First-principles data

DFT-r2SCAN run on orthorhombic TiNbNi(010) slab in Ima2, No. 46, 9.1 Å film finished: surface energy = 2.45 J/m2
GAM run on trigonal WTi5C4Si2 in P3m1, No. 156 finished: density of states within about 0.4 eV of the Fermi level = 0.300 states/eV per atom
DFT-r2SCAN run on Au2Ag8Zn, thin (001)-oriented layer, about 12 Å thick (on the ordered crystal's own axes) finished: density of states within about 0.2 eV of the Fermi level = 0.260 states/eV per atom
DFT-HSE06 run on rhombohedral In2Al3P3Sb2 in R3m, No. 160 finished: computed smallest direct gap = 0.287 eV